Calculated properties

| crystal | space group | system | method | remark | result |
|---|---|---|---|---|---|
| monoclinic AsGeSc4Te2 | #10 | arsenic-site antimony (Sb_As), site fraction 1/4 | HSE06 | - | electronic density of states near the Fermi level (within about 0.4 eV) 0.278 states/eV per atom |
| ZrPd5Ag2 | I4/mmm | neutral H interstitial, 32-atom cell | SG4 | - | electronic density of states near the Fermi level (within about 0.4 eV) 0.366 states/eV per atom |
| Ca2Pd3Ga | R-3m | - | LAK | - | electronic density of states near the Fermi level (within about 0.4 eV) 0.369 states/eV per atom |
| tetragonal La2Pd4InGe3 (lanthanum palladium indium germanide) | #115 | neutral oxygen interstitial defect (O_i), 30 atoms per supercell | BLYP | - | electronic density of states near the Fermi level (within about 0.4 eV) 0.521 states/eV per atom |
| YPt2Cu | P4/mmm | - | LDA | - | electronic density of states near the Fermi level (within about 0.4 eV) 0.171 states/eV per atom |
| monoclinic Hf2NiSi2 (hafnium nickel silicide) | #12 | neutral hafnium-site vacancy (V_Hf) (8-fold site), 30 atoms per supercell | r2SCAN+rVV10 | doubtful: the average over energy may be far from the value at the Fermi level itself, and can even change the other way | electronic density of states near the Fermi level (within about 0.4 eV) 0.462 states/eV per atom |
| tetragonal HfNbTi3C5 (hafnium niobium titanium carbide) | #107 | neutral titanium-site vacancy (V_Ti) (site 2 of 3), 50 atoms per supercell | PBEsol | - | electronic density of states near the Fermi level (within about 0.4 eV) 0.260 states/eV per atom |
| tetragonal intermetallic Ti4IrCo | #123 | titanium-site magnesium (Mg_Ti) (next to 4 Co, 1 Ir and 9 Ti), site fraction 1/16 | r2SCAN | - | electronic density of states near the Fermi level (within about 0.4 eV) 0.688 states/eV per atom; spin polarisation of the electronic states near the Fermi level -1.11 %; M_tot per cell 4.832 μ_B; largest atomic spin magnetic moment 1.251 μ_B |
| tetragonal OSe2SnY | #129 | - | HISS | - | electronic density of states near the Fermi level (within about 0.4 eV) 0.109 states/eV per atom |
| trigonal Mo3S2Te6Ti | #156 | neutral molybdenum antisite on the tellurium site (Mo_Te) (site 4 of 6), 36 atoms per supercell | r2SCAN+rVV10 | - | electronic density of states near the Fermi level (within about 0.4 eV) 0.412 states/eV per atom |
| tetragonal intermetallic Ti3MnRh2 | #123 | - | r2SCAN+rVV10 | - | electronic density of states near the Fermi level (within about 0.4 eV) 0.693 states/eV per atom |
| monoclinic intermetallic Pd2Ag5 | #12 | silver-site copper (Cu_Ag) (site 1 of 3), site fraction 1/20 | r2SCAN+rVV10+SOC | - | electronic density of states near the Fermi level (within about 0.4 eV) 0.268 states/eV per atom |
| monoclinic WTiSn2S8 (tungsten titanium tin sulfide) | #12 | neutral sulfur self-interstitial (S_i), 24 atoms per supercell | r2SCAN | doubtful: the cell's symmetry or starting geometry may have kept it from a lower structure | electronic density of states near the Fermi level (within about 0.4 eV) 0.377 states/eV per atom |
| Ti2Ni | Fd-3m | Mo substituting for Ti (6-fold site), 1 in 16 | SOGGA11 | - | electronic density of states near the Fermi level (within about 0.4 eV) 1.520 states/eV per atom |
| NbMnPt14 | P4/mmm | neutral Pt vacancy (site 3 of 5), 32-atom cell | HISS | - | electronic density of states near the Fermi level (within about 0.4 eV) 0.473 states/eV per atom; spin polarisation of the electronic states near the Fermi level -28.91 %; largest atomic spin magnetic moment 4.462 μ_B |
| monoclinic hafnium disilicide | #15 | silicon-site rhodium (Rh_Si) (next to 4 Hf and 4 Si), site fraction 1/20 | r2SCAN+SOC | - | electronic density of states near the Fermi level (within about 0.4 eV) 0.270 states/eV per atom |
| hexagonal intermetallic Hf3Zr3In | #176 | zirconium-site scandium (Sc_Zr), site fraction 1/12 | HSE06 | - | electronic density of states near the Fermi level (within about 0.4 eV) 0.699 states/eV per atom |
| HfSn2Se6 | R-3 | Sb substituting for Se, 1 in 24 | rVV10 | doubtful: the cell isn't fully relaxed | electronic density of states near the Fermi level (within about 0.4 eV) 0.336 states/eV per atom |
| tetragonal CaRuPtSi2 (calcium ruthenium platinum silicide) | #119 | silicon-site gallium (Ga_Si), site fraction 1/10 | PBEsol | - | electronic density of states near the Fermi level (within about 0.4 eV) 0.368 states/eV per atom |
| rhombohedral BaSr2Ru3O9 (barium strontium ruthenium oxide) | #160 | - | r2SCAN | - | electronic density of states near the Fermi level (within about 0.4 eV) 0.587 states/eV per atom |
| tetragonal intermetallic Sc4AgCu | #123 | copper-site gold (Au_Cu), site fraction 1/4 | HSE06 | - | electronic density of states near the Fermi level (within about 0.4 eV) 0.731 states/eV per atom; spin polarisation of the electronic states near the Fermi level 6.21 %; M_tot per cell 10.01 μ_B; largest atomic spin magnetic moment 0.449 μ_B |
| Ta8Ag3Au | P1 | - | PBEsol | doubtful: it relaxed to a cell whose proportions differ from the given one's by over 8% | electronic density of states near the Fermi level (within about 0.4 eV) 0.806 states/eV per atom; ΔE_mix vs. C2/m Ta2Au and C2/m Ta2Ag -1.509 meV per atom |
| Sc4CNO2 | I4/mmm | neutral Sc vacancy (next to 2 C, 2 N and 2 O), 40-atom cell | r2SCAN+rVV10 | - | electronic density of states near the Fermi level (within about 0.4 eV) 0.149 states/eV per atom |
| monoclinic Ge2NiSi2Ti3 | #6 | titanium-site vanadium (6-fold site), site fraction 1/12 | PBEsol | - | electronic density of states near the Fermi level (within about 0.4 eV) 0.583 states/eV per atom |
| orthorhombic intermetallic Sr5Cu3 | #69 | - | HSE12s | - | electronic density of states near the Fermi level (within about 0.4 eV) 0.623 states/eV per atom |
| Mn5Si3-type Si3Y5 | - | yttrium-site strontium (Sr_Y) (15-fold site), site fraction 1/20 | r2SCAN+SOC | - | electronic density of states near the Fermi level (within about 0.4 eV) 0.570 states/eV per atom |
| hexagonal B2Nb4PSn | #187 | neutral tin self-interstitial (Sn_i), 32 atoms per supercell | PBEsol | - | electronic density of states near the Fermi level (within about 0.4 eV) 0.434 states/eV per atom |
| rhombohedral intermetallic Pd2AuSn4 | #166 | neutral tin antisite on the gold site (Sn_Au), 28 atoms per supercell | HISS | - | electronic density of states near the Fermi level (within about 0.4 eV) 0.287 states/eV per atom |
| tetragonal cuprous oxide | #96 | - | WC | - | electronic density of states near the Fermi level (within about 0.4 eV) 0.080 states/eV per atom |
| CrTi3C2N2 | P4mm | - | r2SCAN | - | electronic density of states near the Fermi level (within about 0.4 eV) 0.228 states/eV per atom; largest atomic spin magnetic moment 2.310 μ_B |
| rhombohedral Pd3AuBi2Sb6 (palladium gold bismuth antimonide) | #148 | - | SCAN | - | electronic density of states near the Fermi level (within about 0.4 eV) 0.379 states/eV per atom |
| Mg4CuO5 | I4/m | - | v2-sregTM | - | electronic density of states near the Fermi level (within about 0.4 eV) 0.188 states/eV per atom; spin polarisation of the electronic states near the Fermi level -88.75 %; largest atomic spin magnetic moment 0.625 μ_B |